First-principles data

3C-SiC in F-43m, Co on C's site, charge +1, Co relaxed off the site, like an interstitial beside a vacancy by r²SCAN + T-matrix (remark: not checked against measurements; the defect's scattering is probably a little low; a charged defect's resonance can depend on the cell's size) => lowest resonant phonon-scattering frequency (sharp or broad, from the scattering phase shifts) 3.0 THz